Calculated properties

amorphous SiO2 on an amorphous InGaZnO4 substrate, In atom (bonded to 7 O at 2.07 to 2.48 Å; 6.4 Å into the amorphous InGaZnO4 from the interface) in a stack / HSE06 (remark: one small model of the interface) / q_In (IAO, ground state): 1.17 e